Formula; Symmetry; System; Theory; Remark; Result; experimental value
orthorhombic ZnTiO₃; #33; -; DFT-PBE; doubtful; "minimum first-shell distance around Zn 1.995 Å; distance from zinc to the furthest atom in its first coordination sphere 2.139 Å"; -
orthorhombic MgCu₃O₄; #38; -; rev-vdW-DF2; -; ΔH_f -1.10 eV per atom; -
monoclinic TaNb₃As₂P₂; #8; -0.8% uniaxial strain along [100]; DFT-PBE; -; "distance from niobium to the furthest atom in its first coordination sphere 2.624 Å; average strain perpendicular to the loading direction 0.205 %"; -
monoclinic ZrTi₂FeNi₂; #11; +2% biaxial strain in the (001) plane, other dimensions held; DFT-PBEsol; -; "nearest-neighbor distance averaged over all atoms 2.500 Å; minimum first-shell distance around Fe 2.533 Å; distance from iron to the furthest atom in its first coordination sphere 3.055 Å"; -
cubic K₂SbNbO₆; #225; -; MACE-MPA-0 (machine-learned potential); -; "G_Hill 108.7 GPa; polycrystalline Young's modulus (Hill) 262.3 GPa; elastic constant C11 327.1 GPa; elastic constant C12 59.76 GPa; elastic constant C44 94.67 GPa; Poisson's ratio (Voigt–Reuss–Hill average) 0.206"; -
trigonal HgZn₃Se₄; #156; -; PET-OMat-S+D3(BJ) (machine-learned potential); -; "elastic constant C44 19.65 GPa; Poisson's ratio (Voigt–Reuss–Hill average) 0.330; longitudinal acoustic velocity (polycrystalline average) 3.766 km s⁻¹; aggregate shear-wave velocity V_S 1.897 km s⁻¹; θ_D from elastic constants 218.7 K"; -
orthorhombic Nb₂V₂CN₃; #44; -3% uniaxial strain along [001]; DFT-PBE; -; electronic density of states near the Fermi level (within about 0.2 eV) 0.473 states/eV per atom; -
rock-salt HgTe; -; -; DFT-PBE; -; "electronic density of states near the Fermi level (within about 0.2 eV) 0.609 states/eV per atom; mean Fermi speed 7.544 10⁵ m/s"; -
tetragonal TaSbO₅; #107; at 15 GPa; PET-MAD-S 1.6 (machine-learned potential); -; V/N 16.4 Å³/atom; -
VWTe₄; -; nanosheet; DFT (LDA); -; total magnetic moment per atom 0.00 μB per atom; -
trigonal In₃GaTeSe₃; #156; -1.2% biaxial strain in the (0001) plane; PBE+D3(BJ); -; out-of-plane strain ε_⊥ for the (0001) orientation 0.707 %; -
rhombohedral InGaZnO₄; #160; -2.4% uniaxial strain along [0001]; DFT-PBEsol; -; "a-axis length 3.345 Å; length of lattice vector c 25.18 Å; density 6.409 g/cm³; nearest-neighbor distance averaged over all atoms 1.974 Å; minimum first-shell distance around Zn 1.956 Å; distance from zinc to the furthest atom in its first coordination sphere 1.995 Å"; InGaZnO4 (amorphous): density = 5.9 g/cm³ (film, X-ray reflectivity)
MnPS3; -; sheet, +0.75% biaxial strain in its plane; DFT-PBE; -; IP 5.34 eV; -
monoclinic Sn₅SbAs₆; #8; -; vdW-DF-cx; -; electronic density of states near the Fermi level (within about 0.4 eV) 0.397 states/eV per atom; -
anti-NiAs-type NbN; -; -3% biaxial strain in the (11-20) plane; DFT-PBEsol; -; "DOS at the Fermi level 0.207 states/eV per atom; mean Fermi speed 5.265 10⁵ m/s; ΔE vs. the undeformed cell 43.20 meV/atom; mean biaxial stress (tension positive) -22.56 GPa"; -
orthorhombic In₂Ga₄AlAs₇; #44; -; DFT-PBEsol; -; "density 5.186 g/cm³; nearest-neighbor distance averaged over all atoms 2.496 Å; a-axis length 4.090 Å; lattice parameter b 4.093 Å; length of lattice vector c 40.55 Å; mean bond length between the As site and its 4 nearest neighbours 2.508 Å"; -
hexagonal Co₂Si; #194; -; DFT (LDA); -; electronic density of states near the Fermi level (within about 0.2 eV) 0.916 states/eV per atom; -
rhombohedral LuGa₂AlS₆; #146; -; DFT (LDA); -; orientationally averaged effective hole mass (harmonic average) 1.040 m0; -
rhombohedral SrGeS₃; #160; -; DFT-PBEsol; -; "density 3.973 g/cm³; nearest-neighbor distance averaged over all atoms 2.669 Å; a-axis length 3.860 Å; length of lattice vector c 24.92 Å; mean bond length between the Ge site and its 6 nearest neighbours 2.607 Å"; -
rhombohedral Hg₅S₂Se₂Te; #160; -; PET-OMat-S (machine-learned potential); -; bulk elastic modulus 41 GPa; -
HfZrO4; P-4m2; at 12 GPa; DFT-PBEsol; without LO-TO splitting; highest Γ-point phonon frequency 704 cm⁻¹; -
hexagonal SnGe; #186; -1.2% biaxial strain in the (11-20) plane; DFT-PBEsol; -; theoretical E_g 0.00 eV; -
tetragonal TiNbO₄; #119; -; DFT-PBEsol; -; "electronic density of states near the Fermi level (within about 0.2 eV) 0.601 states/eV per atom; spin polarisation in the vicinity of the Fermi level 69.83 %; largest local magnetic moment (spin contribution) 0.456 μ_B"; -
In2GaP3; I-4m2; -3% biaxial strain in the (001) plane, other dimensions held; SevenNet-0 (machine-learned potential); -; lowest zone-center optical phonon frequency (negative if imaginary) 55.21 cm⁻¹; -